First-principles data

At the r²SCAN+D3(BJ) level, Nb2TeSe3 (space group P3m1) shows an average DOS within approximately ±0.2 eV of the Fermi level of 0.924 states/eV per atom.
According to r²SCAN+rVV10, AuTlI2Br2 (space group #15) has an atomic volume of 35.7 Å³ per atom.
At the r²SCAN+D3(BJ) level, AlSBr (space group #12) shows a calculated band-gap energy of 3.72 eV.
At the DFT-r2SCAN level, CV2 (space group #164) (+2% [0001] uniaxial strain) shows a lowest zone-centre optic mode frequency (negative when imaginary) of 213.8 cm⁻¹.